DFT results

crystal & case & method & remark & energy relative to AbC AbA stacking [meV per unit cell] & interlayer spacing d (between the facing atomic planes) [angstrom] \\
\hline
a parallel bilayer of H-WTe2 on ZrS2 in AbC CaC stacking & sites lettered from the bottom, anions in capitals, strained to a common lattice & rev-vdW-DF2 & not checked against measurements; rough, as the gap is nearly or fully closed; sensitive to the choice of valence shells & 91.28 & 3.738 \\